Computed values

[PBEsol ΔSCF on r2SCAN+rVV10 geometries] clean TiN(100) surface, surface Ti atom (bonded to 5 N, and to N of the adsorbate; 0.2 Å above the adsorbate-free surface's top heavy atom) beside the adsorbed product of the step SiH3(NiPr2) → SiH3* + NiPr2*, θ = 0.86 nm⁻² (remark: its lab check passed, but had no case like this; its calibration, in a metal, may not carry over; the product may have lower forms): core-level Ti 2p3/2 binding energy (from the Fermi level, calibrated to one measured line) = 455.23 eV
[HSE06 ΔSCF on r2SCAN+rVV10 geometries] hydroxylated anatase TiO2(001) slab with 4.7 terminally bound OH per nm² of surface, surface Ti atom (bonded to 5 O, and to O of the adsorbate; 1.5 Å below the adsorbate-free surface's top heavy atom) beside the adsorbed product of the step O-H* + Ti(OEt)4 → O-Ti(OEt)3* + EtOH, θ = 0.78 nm⁻² (remark: its lab check passed, but had no case like this; the real surface's full reconstruction is left out; its calibration, in a metal, may not carry over; the product may have lower forms; less sure for a transition metal in a compound): core-level Ti 2p3/2 binding energy (from the vacuum level of the adsorbate-free surface, calibrated to one measured line) = 463.67 eV
[PBEsol ΔSCF on r2SCAN+rVV10 geometries] pristine Ti(0001), surface Ti atom (bonded to 9 Ti, and to C and O of the adsorbate; level with the adsorbate-free surface's top heavy atom; one of 3 alike) beside the adsorbed product of the step CoCp(CO)2 → Co(C5H5)(CO)* + CO*, θ = 0.84 nm⁻² (remark: its lab check passed, but had no case like this; the product may have lower forms): core-level Ti 2p3/2 binding energy (from the Fermi level, calibrated to one measured line) = 453.78 eV, core-level Ti 2p3/2 binding-energy shift (relative to the substrate's own line) = 0.04 eV